Simulation summary

r2SCAN ΔSCF on r2SCAN+rVV10 geometries run on clean (110) surface of molybdenum, surface Mo atom (bonded to H and 10 Mo; level with the adsorbate-free surface's top heavy atom; one of 2 alike) beside reacted AlH3(NMe3) (split into C3H11AlN (on Mo) and H (on Mo)), surface coverage 0.89 nm⁻² (remark: its lab check passed, but had no case like this; other products may be lower) finished: core-level Mo 3d5/2 binding energy (from the Fermi level, calibrated to one measured line) = 227.73 eV, core-level Mo 3d5/2 binding-energy shift (relative to the substrate's own line) = -0.17 eV, initial-state part of the Mo 3d5/2 shift (relative to the substrate's own line) = -0.02 eV, final-state (screening) part of the Mo 3d5/2 shift (relative to the substrate's own line) = -0.15 eV